DFT results

Lu3AlC (Pm-3m), in the unit cell of Y3AlC by r2SCAN-L => electronic DOS in a window of about ±0.2 eV centered on the Fermi energy 0.135 states/eV per atom
Mg2ZrRh4Ge (P4/mmm) by DFT (LDA) => electronic DOS in a window of about ±0.2 eV centered on the Fermi energy 0.278 states/eV per atom